Computed values

hcp Fe in P63/mmc
functional: PBEsol+DMFT
largest paramagnetic-state d-shell local moment at long times: 0.349 μB
instantaneous d-shell moment (maximum over sites): 1.855 μB
QP mass enhancement: 1.550

A15 V3Au in Pm-3n
functional: PBEsol+DMFT
largest paramagnetic-state d-shell local moment at long times: 0.532 μB
instantaneous d-shell moment (maximum over sites): 1.994 μB
QP mass enhancement: 1.516

RbFeSe2 in I-4m2, #119
functional: PBEsol+DMFT
remark: not the ground state
largest paramagnetic-state d-shell local moment at long times: 1.898 μB
instantaneous d-shell moment (maximum over sites): 2.453 μB
QP mass enhancement: 3.231

Nb2GaC (niobium gallium carbide) in R3m, #160
functional: PBEsol+DMFT
largest paramagnetic-state d-shell local moment at long times: 0.095 μB
instantaneous d-shell moment (maximum over sites): 1.694 μB
QP mass enhancement: 1.078

Rh6Cu3SnSi2 in Immm, #71
functional: PBEsol+DMFT
largest paramagnetic-state d-shell local moment at long times: 0.045 μB
instantaneous d-shell moment (maximum over sites): 1.153 μB
QP mass enhancement: 1.118

K2PdS2 in Cmc21, #36
functional: PBEsol+DMFT
largest paramagnetic-state d-shell local moment at long times: 0.027 μB
instantaneous d-shell moment (maximum over sites): 0.789 μB

Co4AgRuAl4 in P2/m, #10
functional: PBEsol+DMFT
largest paramagnetic-state d-shell local moment at long times: 0.707 μB
instantaneous d-shell moment (maximum over sites): 1.547 μB
QP mass enhancement: 2.037

MnP-type NiSi in Pnma
functional: PBEsol+DMFT
largest paramagnetic-state d-shell local moment at long times: 0.000 μB
instantaneous d-shell moment (maximum over sites): 0.973 μB
QP mass enhancement: 1.105

MnP-type palladium monosilicide, -3% (001) biaxial strain
functional: PBEsol+DMFT
largest paramagnetic-state d-shell local moment at long times: 0.000 μB
instantaneous d-shell moment (maximum over sites): 0.775 μB
QP mass enhancement: 1.014

karrooite (magnesium dititanate) in Cmcm, #63
functional: PBEsol+DMFT
largest paramagnetic-state d-shell local moment at long times: 0.045 μB
instantaneous d-shell moment (maximum over sites): 1.166 μB

ZrNbAs2 in P-6m2, #187
functional: PBEsol+DMFT
largest paramagnetic-state d-shell local moment at long times: 0.147 μB
instantaneous d-shell moment (maximum over sites): 1.768 μB
QP mass enhancement: 1.091

Co4FeNi3 in Im-3m, #229
functional: PBEsol+DMFT
largest paramagnetic-state d-shell local moment at long times: 2.326 μB
instantaneous d-shell moment (maximum over sites): 2.629 μB

WTiAl10 in P312, #149
functional: PBEsol+DMFT
largest paramagnetic-state d-shell local moment at long times: 0.405 μB
instantaneous d-shell moment (maximum over sites): 1.694 μB
QP mass enhancement: 1.174

CoMn3B2 in Fmm2, #42
functional: PBEsol+DMFT
largest paramagnetic-state d-shell local moment at long times: 1.515 μB
instantaneous d-shell moment (maximum over sites): 2.430 μB
QP mass enhancement: 2.393

Sr2CuO4 in I4/mmm, #139, at p = 4 GPa
functional: PBEsol+DMFT
largest paramagnetic-state d-shell local moment at long times: 0.041 μB
instantaneous d-shell moment (maximum over sites): 0.928 μB
QP mass enhancement: 1.088

WTiMo2Te8 in Pmm2, #25
functional: PBEsol+DMFT
largest paramagnetic-state d-shell local moment at long times: 0.308 μB
instantaneous d-shell moment (maximum over sites): 1.830 μB
QP mass enhancement: 1.156

LaPtNi in Imma, #74
functional: PBEsol+DMFT
largest paramagnetic-state d-shell local moment at long times: 0.075 μB
instantaneous d-shell moment (maximum over sites): 1.031 μB
QP mass enhancement: 1.261

WC-type niobium(III) nitride, -2% (10-10) biaxial strain
functional: PBEsol+DMFT
largest paramagnetic-state d-shell local moment at long times: 0.053 μB
instantaneous d-shell moment (maximum over sites): 1.564 μB
QP mass enhancement: 1.065

TaRhCoMn in I-4m2
functional: PBEsol+DMFT
largest paramagnetic-state d-shell local moment at long times: 2.220 μB
instantaneous d-shell moment (maximum over sites): 2.815 μB

MoW3Te8 in P-6m2
functional: PBEsol+DMFT
largest paramagnetic-state d-shell local moment at long times: 0.000 μB
instantaneous d-shell moment (maximum over sites): 1.774 μB

HfV2S4Se2 in P-3m1, #164, cell parameters taken from TiV2S4Se2
functional: PBEsol+DMFT
largest paramagnetic-state d-shell local moment at long times: 0.673 μB
instantaneous d-shell moment (maximum over sites): 1.915 μB
QP mass enhancement: 1.641

Er2Ni2Al in Immm, #71
functional: PBEsol+DMFT
largest paramagnetic-state d-shell local moment at long times: 0.044 μB
instantaneous d-shell moment (maximum over sites): 1.006 μB
QP mass enhancement: 1.135

TiSeTe in P63mc, #186, cell parameters taken from ZrSeTe
functional: PBEsol+DMFT
largest paramagnetic-state d-shell local moment at long times: 0.097 μB
instantaneous d-shell moment (maximum over sites): 1.473 μB

WRh3 in P63/mmc
functional: PBEsol+DMFT
largest paramagnetic-state d-shell local moment at long times: 0.079 μB
instantaneous d-shell moment (maximum over sites): 1.277 μB
QP mass enhancement: 1.145

Sr2K2NiO2S2 in I4/mmm, #139, cell parameters taken from Sr2K2NiO2Se2
functional: PBEsol+DMFT
largest paramagnetic-state d-shell local moment at long times: 1.887 μB
instantaneous d-shell moment (maximum over sites): 1.919 μB

Li3RhO4 in Cmmm, #65, -2% (010) biaxial strain
functional: PBEsol+DMFT
largest paramagnetic-state d-shell local moment at long times: 0.983 μB
instantaneous d-shell moment (maximum over sites): 1.649 μB

CoNi2Ga in P4/mmm, #123
functional: PBEsol+DMFT
largest paramagnetic-state d-shell local moment at long times: 1.165 μB
instantaneous d-shell moment (maximum over sites): 1.666 μB
QP mass enhancement: 3.031

SrTiF5 in C2/c, #15
functional: PBEsol+DMFT
largest paramagnetic-state d-shell local moment at long times: 0.987 μB
instantaneous d-shell moment (maximum over sites): 1.216 μB

ZrVSn in P4/nmm, #129
functional: PBEsol+DMFT
largest paramagnetic-state d-shell local moment at long times: 0.326 μB
instantaneous d-shell moment (maximum over sites): 1.969 μB
QP mass enhancement: 1.309

TaNb2W3 in P4/mmm, #123
functional: PBEsol+DMFT
largest paramagnetic-state d-shell local moment at long times: 0.064 μB
instantaneous d-shell moment (maximum over sites): 1.705 μB
QP mass enhancement: 1.023

MnCoAs4 in P2/m, #10
functional: PBEsol+DMFT
largest paramagnetic-state d-shell local moment at long times: 0.833 μB
instantaneous d-shell moment (maximum over sites): 1.999 μB
QP mass enhancement: 1.853

V3S2 in I4/mmm, #139
functional: PBEsol+DMFT
largest paramagnetic-state d-shell local moment at long times: 0.207 μB
instantaneous d-shell moment (maximum over sites): 1.847 μB
QP mass enhancement: 1.267